{"compound": "rutile cobalt dioxide", "system": "face: (0 0 1)", "method": "r2SCAN", "proportion of the equilibrium crystal habit covered by {001} faces [%]": 0.0}
{"compound": "Rh2TlAs2", "space_group": "I4/mmm", "system": "face: (0 0 1)", "method": "r2SCAN", "proportion of the equilibrium crystal habit covered by {001} faces [%]": 68}